Calculations on Rh3NiB3 (space group #148) with DFT-r2SCAN yield an interband ε2 (3 eV) of 13 and an interband ε2 (5 eV) of 8.9.
With DFT-r2SCAN, we obtain for Co8MgSc3 (space group #160) a states at the Fermi level per eV per atom of its element (Sc 3d) of 0.47 and a states at the Fermi level per eV per atom of its element (Co 3d) of 1.23.
Calculations on IrMgLa4 (space group #216) with DFT-r2SCAN yield a calculated band gap with spin-orbit coupling of 0.00 eV.
With r²SCAN shifted to the HSE06 gap, we obtain for Ca2SiO3(OH)2 (space group Pbca) a refractive index at long wavelengths of 1.62, an electronic permittivity of 2.64, a refractive index at 589 nm of 1.64, a birefringence at long wavelengths of 0.015, a birefringence at 589 nm of 0.015 and a Abbe number of 65. Measurements on it find a refractive index of 1.633 (α-dicalcium silicate hydrate, orthorhombic, at 589 nm, greatest principal value). Measurements on Ca2SiO3(OH)2 (hillebrandite, Cmc21) find a size of the birefringence of 0.007 (single crystal, at 589 nm).
With DFT-r2SCAN, we obtain for Al2Cu3Pd (space group #12) a plasma frequency of 6.53 eV, a rms Fermi velocity of 8.37 ×10⁵ m/s, a resistivity times mean free path of 10.0 ×10⁻¹⁶ Ω m², a lowest plasma frequency of 5.73 eV, a highest plasma frequency of 7.13 eV and a resistivity times mean free path along best axis of 8.80 ×10⁻¹⁶ Ω m².
With r²SCAN+rVV10, we obtain for Er2PbSe4 (space group #62) an electrons per atom (filled shells, Pb 6s) of 2.0, a band centre from the valence band top (filled shells, Pb 6s) of -7.17 eV, an electrons per atom (filled shells, Pb 6p) of 1.4, an electrons per atom (filled shells, Er 5d) of 1.8, an electrons per atom (filled shells, Se 4p) of 4.7 and a band centre from the valence band top (filled shells, Se 4p) of -1.91 eV.
With DFT-HSE06, we obtain for BiGaSr2Sb (space group #59) a calculated band gap with spin-orbit coupling of 0.00 eV.
With DFT-r2SCAN, we obtain for TlAcF4 (space group I41/amd) an electrons per atom (filled shells, Ac 5f) of 0.4, a band centre from the valence band top (filled shells, Ac 5f) of -2.88 eV, an electrons per atom (filled shells, F 2p) of 5.5 and a band centre from the valence band top (filled shells, F 2p) of -2.63 eV.